DFT results

r²SCAN gives an H atom (neighbours Zn at 1.64 Å (which has 2 O), In at 2.01 Å (4 O); nearest O at 2.74 and 2.80 Å) at an O vacancy holding one H (charge 0; as H on metal; the missing O was bonded to 1 In and 2 Zn; nearest metals Zn at 1.5 Å, Zn at 2.2 Å, In at 2.3 Å, Ga at 3.0 Å and Zn at 3.4 Å) in amorphous InGaZnO4 of low density (5.53 g/cm³) (remark: not checked against measurements; a learned potential made the glass; it may ionize in a larger cell; this form is never the stable one in HSE06) an isotropic ¹H hyperfine coupling of 148 MHz, a principal ¹H hyperfine value (smallest in size) of 141 MHz, a principal ¹H hyperfine value (middle in size) of 143 MHz and a principal ¹H hyperfine value (largest in size) of 160 MHz.